Simulation summary

Within r2SCAN, Si: the Si(001) surface with 1 N and 1 H added, and 3 Si removed, structure da9979 is found to have an energy from the start of -0.77 eV.